DFT results

Compound	Symmetry	Theory	Isochoric specific heat at 298 K [J/(g K)]
CrSbS<sub>4</sub>	C2/m, #12	r2SCAN+rVV10	0.441
As<sub>2</sub>O<sub>5</sub>	P2<sub>1</sub>2<sub>1</sub>2<sub>1</sub>, #19	r2SCAN	0.515
zircon-type PrVO<sub>4</sub>	-	r2SCAN	0.437
Tb<sub>4</sub>N<sub>2</sub>Se<sub>3</sub>	C2/m, #12	r2SCAN	0.223
CuNbO<sub>3</sub>F	P-1, #2	r2SCAN	0.517
LaSc<sub>3</sub>S<sub>6</sub>	P2<sub>1</sub>/m, #11	r2SCAN	0.486
Sr<sub>2</sub>Cu<sub>2</sub>HfS<sub>5</sub>	C2/m, #12	r2SCAN	0.361
SrCaGa4O8	Imm2	r2SCAN	0.500
Ca<sub>2</sub>WN<sub>3</sub>	P-1, #2	r2SCAN	0.386
KPb<sub>2</sub>(CO<sub>3</sub>)<sub>2</sub>F	P6<sub>3</sub>/mmc, #194	r2SCAN+rVV10	0.359
Sr<sub>3</sub>(BO<sub>3</sub>)As	P6<sub>3</sub>/mmc, #194	r2SCAN	0.395
CsSb(PO<sub>4</sub>)<sub>2</sub>	P-3, #147	r2SCAN	0.448
KYBeF<sub>6</sub>	P2<sub>1</sub>/m, #11	r2SCAN	0.722
Ba<sub>2</sub>P<sub>2</sub>S<sub>6</sub>	P2<sub>1</sub>/c, #14	r2SCAN+rVV10	0.407
orthorhombic CaCl2	Pnnm	r2SCAN+rVV10	0.635
Rb2NaPaTe4	P2/m	r2SCAN+rVV10	0.209
rubidium iron chloride RbFeCl₃	C2/c	r2SCAN+U	0.482
ordered BaTe₀.₂₅Se₀.₂₅S₀.₅	P2/m	r2SCAN+rVV10	0.237
Ca4Bi6O13	Amm2	r2SCAN	0.300
CuSnIrS<sub>4</sub>	Imma, #74	r2SCAN	0.309
La<sub>3</sub>NiGaS<sub>7</sub>	P6<sub>3</sub>, #173	r2SCAN	0.359
La2ThS5	Pnma	r2SCAN	0.278
ordered SrSe<sub>0.25</sub>S<sub>0.75</sub>	P4/mmm, #123	r2SCAN+rVV10	0.361
ZnSnAsP	I2<sub>1</sub>2<sub>1</sub>2<sub>1</sub>, #24	r2SCAN	0.317